DFT results

* Ge2Si2C (Cm), (010) surface, 7.2 Å thick: r2SCAN conduction band minimum below the vacuum level 4.76 eV
* KRhO2 (R-3m), N on the O site (NO), 12.5% N doping: LDA theoretical occupied-unoccupied gap 0.015 eV
* CsBeBr3 (R3m), Cl substituting for Br, 1 in 27: r2SCAN+D3(BJ)-ATM substitution energy -0.46 eV
* CaZn2GaSi (I-4m2), (100) surface, 6.0 Å thick: r2SCAN E_vac − E_F 3.93 eV
* CuGe2P3 (Imm2): PBEsol DOS within ~0.2 eV of E_F 0.083 states/eV per atom, arithmetic mean of the Voigt and Reuss shear moduli 51.75 GPa, aggregate Young's modulus Y (VRH) 129.9 GPa, Poisson's ratio (Hill) 0.256, speed of sound (longitudinal, polycrystalline) 5.987 km/s, isotropic aggregate V_S 3.430 km/s
* RhPt6Au (P4/mmm), neutral Pt vacancy (next to 8 Pt and 4 Rh), 32-atom cell, from the pure elements: PET-OMAD-S (machine-learned potential) defect formation energy 1.20 eV
* AlSe (Cmcm): rev-vdW-DF2 (remark: doubtful) electron effective mass m* 0.46 m_e
* SrS3 (Aea2), Lu on the Sr site (LuSr), 25% Lu doping: r2SCAN net magnetic moment of the simulation cell (spin only) 1 Bohr magnetons, maximum local spin moment 0.247 Bohr magnetons
* ZnS (P3m1), Ta on the Zn site (TaZn) (site 2 of 8), 1 out of 24: PBEsol (remark: doubtful: the moment doesn't fit the electron count, so bands are partly filled on this k-mesh) net magnetic moment of the simulation cell (spin only) 1.5 Bohr magnetons, maximum local spin moment 0.686 Bohr magnetons
* InTaOBr4 (P1), neutral H interstitial (H_i), periodic cell with 28 atoms: r2SCAN+rVV10 theoretical max. energy gap near E_F 1.009 eV, theoretical occupied-unoccupied gap 0.000 eV
* GaAlBN3 (P21), Si on the B site (SiB), 1 out of 6: MACE-MPA-0 (machine-learned potential) substitution energy -0.28 eV
* BaPtGa3 (I4mm), neutral Ga-on-Pt antisite defect (GaPt), 25-atom simulation cell, with respect to the elemental phases: HSE06 (remark: doubtful: it includes the strain energy of another functional's geometry) defect formation energy 1.06 eV
* LaAuSi (P63/mmc), neutral La self-interstitial (La_i), 24-atom simulation cell, with respect to the elemental phases: r2SCAN defect formation energy 2.47 eV
* Ca2CuO2Cl2 (I4/mmm), (100) surface, 5.7 Å thick: HSEsol (remark: doubtful) E_vac − E_F 4.96 eV
* W3GaAl3Ge2 (C2), In substituting for Al (next to 3 Ga, 2 Ge and 5 W), 1 in 9: N12 DOS within ~0.4 eV of E_F 0.354 states/eV per atom
* ordered Ba0.8Ca0.2F2 (I4/m): HISS+SOC (remark: doubtful) hole effective mass m_h* harmonically averaged over directions 3.728 m_e
* MgCdSSe (P3m1), (11-20) surface, 6.3 Å thick: LDA conduction band minimum below the vacuum level 4.13 eV
* CaYAuGe (F-43m): r2SCAN cell volume per atom 23.2 Å^3/atom
* RbSrSb (P4/nmm), (100) surface, 14.0 Å film: LDA IP 3.45 eV
* Ga8Te2Se3S3 (P1), neutral Te-site vacancy (VTe) (site 2 of 2), 32-atom simulation cell, with respect to the elemental phases: rMS-RPBEl (remark: doubtful: it includes the strain energy of another functional's geometry) defect formation energy 1.30 eV
* Ca2ScPd3 (P4/mmm): PET-OMAD-S (machine-learned potential) formation energy per atom -0.73 eV per atom
* Al5P2As2Sb (R3m): revTPSS hole effective mass m_h* harmonically averaged over directions 0.291 m_e
* chalcopyrite CdGeP2, Sc on the Cd site (ScCd), 1 out of 8: r2SCAN (remark: doubtful: the moment doesn't fit the electron count, so bands are partly filled on this k-mesh) theoretical max. energy gap near E_F 1.173 eV, theoretical occupied-unoccupied gap 0.000 eV [experiment: undoped CdGeP2 (chalcopyrite, I-42d): band gap 1.8 eV (298 K)]
* ZnBr2, freestanding sheet: r2SCAN IP 7.30 eV
* MgSc2Mn (P4/mmm), (110) surface, 8.9 Å thick: MACE-MPA-0 (machine-learned potential) surface energy 1.03 J m⁻²
* LaGaOS2 (Pbcm), As on the O site (AsO), 1 out of 8: r2SCAN+D3(BJ) net magnetic moment of the simulation cell (spin only) 1 Bohr magnetons, maximum local spin moment 0.302 Bohr magnetons
* AuCu2SbS4 (I-42m), Ni on the Au site (NiAu), 1 out of 4: r2SCAN unit-cell parameter a 5.482 angstrom, lattice constant c 10.78 angstrom, average bond length at the dopant site (4 nearest neighbors) 2.175 angstrom, volume change per atom -1.901 %
* Sr3MgAg8 (Cm): HSEsol DOS within ~0.4 eV of E_F 0.432 states/eV per atom
* γ2-Mn5Al8 (R3m): r2SCAN+rVV10 DOS within ~0.4 eV of E_F 0.476 states/eV per atom, spin polarization near the Fermi level -23.82 %, maximum local spin moment 3.364 Bohr magnetons
* Be3Zn3SeTe5 (P3m1), I on the Te site (ITe) (site 5 of 5), 1 out of 15: DD-r2SCANH theoretical occupied-unoccupied gap 0.000 eV
* IrO2 (P42/mnm), Li substituting for Ir, 1 in 8: SevenNet-0 (machine-learned potential) substitution energy -1.59 eV
* Zr2Sn (I4/mcm), (101) surface, 4.4 Å film: HISS (remark: doubtful: it includes the strain energy of another functional's geometry) surface energy 1.67 J m⁻²